According to rev-vdW-DF2, H2S on the bare rhodium (111) surface (intact molecule, surface coverage 1.01 nm^-2) (remark: at best metastable, as a reacted form is lower in r2SCAN+rVV10) has a shortest S-Rh bond length between adsorbate and surface of 2.27 Å.